DFT results

crystal & symmetry & case & theory & remark & result & experimental value \\
\hline
SrZnBiH & P3m1, #156 & - & r2SCAN+D4 & - & direction-averaged hole mass m_h (harmonic mean) 0.100 m_0 & - \\
RuPtAl2 & P4/mmm & neutral Al-on-Ru antisite, 32-atom cell & r²SCAN & - & near-Fermi-level density of states (DOS, window half-width ≈ 0.4 eV) 0.216 states/eV per atom & - \\
Ga4BAs4Sb & R3m & - & r²SCAN & - & E_f -0.17 eV/atom & - \\
stannite-type Cu2CdSiTe4 & - & - & r²SCAN & - & unit-cell parameter a 6.150 angstrom; unit-cell parameter c 11.85 angstrom & a = 6.11 Å (tetragonal) \\
Ba2GaSn6 & Fm-3m & - & r²SCAN & - & unit-cell parameter a 10.40 angstrom & - \\
Sr3Rh4Zn2 & - & thin (001)-oriented layer, ~8 Å thick, indexed on the ordered crystal's axes, outermost Rh replaced by Pt & MS0 & - & work function 2.84 eV & - \\
(1 0 0) LaIr2SnSb surface & P4/nmm, #129 & 8.8 Å thick & rev-vdW-DF2 & doubtful: it includes the strain energy of another functional's geometry & surface energy σ 1.02 J m-2 & - \\
ordered Hg0.5Cd0.5S0.5Te0.5 & R3m, #160 & As substituting for S, on 1 of 7 sublattice sites & r²SCAN & - & unit-cell parameter a 4.398 angstrom; unit-cell parameter c 21.94 angstrom; mean distance between the dopant and its 4 nearest neighbours 2.576 angstrom; relative change in volume per atom 0.209 % & - \\